Q: What does DFT-r2SCAN give for In3Zn4MgCa2 in P-4m2?
A: The electron occupation of the 3d subshell per zinc atom is 10, the DOS-weighted average of E − E_F over occupied Zn 3d states is -7.46 eV, the electron occupation of the 5s subshell per indium atom is 1.6, the DOS-weighted average of E − E_F over occupied In 5s states is -5.74 eV, the electron occupation of the 5p subshell per indium atom is 3.4 and the DOS-weighted average of E − E_F over occupied In 5p states is -2.28 eV.

Q: What does r2SCAN+U+rVV10 shifted to the HSE06 gap give for MnCl3 in C2/c?
A: The long-wavelength limit of the optical refractive index n_∞ is 2.10, the optical dielectric constant is 4.42, the n(589 nm) is 2.36, the static electronic birefringence is 0.485, the birefringence at 589 nm is 0.763 and the photon energy at which the direct absorption coefficient reaches 1 μm⁻¹ is 2.23 eV.